formula  space group  case  functional  remark  result
wet-etch step in which HF(aq) and H3O⁺(aq) together cleave the B-O bond of BF2-OSi(OH)3 (model cluster for borosilicate glass)  -  3 further explicit waters, etchant at 1 mol/L, its parts already together, associative path  ωB97M-V/SMD//B3LYP-D4  this method missed its lab check; rough, as its top isn't a saddle  Gibbs energy barrier at 25 °C (largest rise from the reactants or any minimum reached first) 63.4 kJ/mol; log10 of the Eyring rate per bond in s⁻¹ (25 °C, 1 mol/L of preassociated etchant) 1.7
amorphous SiO2 with a surface OH density of 4.1 nm⁻²  -  band of the antisymmetric C-H stretch of CH3 bonded to N (mixed with the antisymmetric C-H stretch of CH3 bonded to Si; the higher in wavenumber of 2 such; 2 modes per cell) at the reacting site after the step O-H* + SiMe3(NMe2) → O-SiMe2(NMe2)* + CH4, 1.5 nm² cell  GGA-PBEsol  one small patch, and a learned potential made the glass; the product may have lower forms  mean length of the stretching bonds 1.102 Å
an isolated pair of neutral Co and Te atoms  -  lowest electronic state found, positive if the Te end is positive  scalar-relativistic r2SCAN  -  dipole moment (1.3 Å apart) 0.03 D; dipole moment (1.4 Å apart) -0.97 D; dipole moment (1.5 Å apart) -1.45 D; dipole moment (1.6 Å apart) -1.80 D; dipole moment (1.8 Å apart) -2.38 D; dipole moment (2 Å apart) -2.97 D
the gas-phase dissociative ionization e⁻ + GeOBr → GeBr + O⁺ + 2 e⁻  -  -  B2GP-PLYP-D3(BJ)//ωB97X-D3(BJ)  not checked against measurements  thermochemical threshold energy at 0 K 17.58 eV
e + W(O)H2 → H + W(O)H+ + 2e (dissociative ionization, gas phase)  -  -  B2GP-PLYP-D3(BJ)//ωB97X-D3(BJ)  not checked against measurements  thermochemical threshold energy at 0 K 11.04 eV
beta-Si3N4  -  tantalum interstitial (Ta_i), charge 0, spin 1/2, about S6 symmetry, nucleus: N with 3 Si at 1.72 to 1.74 Å, 3.34 Å from the atom with the most spin, mean of 6 alike  HSE  -  principal ¹⁴N hyperfine value (smallest in size) 2.13 MHz; principal ¹⁴N hyperfine value (middle in size) 2.18 MHz; principal ¹⁴N hyperfine value (largest in size) 3.86 MHz; core-polarization part of the isotropic ¹⁴N hyperfine coupling -0.38 MHz
GaAl7N8  Cm, No. 8  zirconium incorporated on the gallium sublattice (ZrGa), an ordered alloy  HSE  less sure for a partly filled d or f shell; a lower state may be missing; the host's gap may be too narrow; this method missed its lab check  transition level above valence band (+1/0) 4.55 eV; transition level below conduction band (+1/0) 0.68 eV
ZrCuSiAs  P4/nmm, No. 129  r2SCAN structure  LAK  -  ballistic conductance per area (across the (001) plane) 0.140 ×10¹⁵ S/m²; ballistic conductance per area (across the (100) plane) 0.288 ×10¹⁵ S/m²; ballistic conductance per area (across the (110) plane) 0.254 ×10¹⁵ S/m²; ballistic conductance per area (across the (101) plane) 0.275 ×10¹⁵ S/m²; ballistic conductance per area (across the (111) plane) 0.249 ×10¹⁵ S/m²
Sn_4 cluster on the clean GaN(10-10) surface  -  unreacted with the surface  HSE06+D3(BJ)//r2SCAN+rVV10  the same calculation in r2SCAN+rVV10 missed its lab check  energy of the heaped or upright form less the flat-lying form 1.41 eV
3C-SiC  F-43m  K on Si's site  DD-RSH-CAM  -  transition level above valence band (+1/0) 1.54 eV; transition level below conduction band (+1/0) 0.91 eV; transition level above valence band (0/-1) 2.04 eV; transition level below conduction band (0/-1) 0.40 eV
nitrogen-on-oxygen substitutional defect in amorphous indium-gallium-zinc oxide (In:Ga:Zn molar ratio of 2:1:3)  -  at an O site originally bonded to In at 2.05 Å, Zn at 2.16 Å, In at 2.28 Å, In at 2.29 Å  HSE06 (relaxed in HSE06)  a learned potential made the glass; not checked against measurements, and a related check on crystals missed; one site in one model  effective correlation energy U -0.32 eV
pristine Ru(0001)  -  HfI4 adsorbed on a full inhibitor layer of aniline (bound by aniline → C6H6N* + ½ H2; 1.9 per nm²), less one molecule per cell,, 1.57 nm² cell  r2SCAN+rVV10  -  shortest distance from the molecule's Hf to the surface's Ru 2.48 Å; height of the precursor's Hf above the undisturbed layer's top heavy atom -0.1 Å; net Bader charge of the adsorbed molecule -0.04 e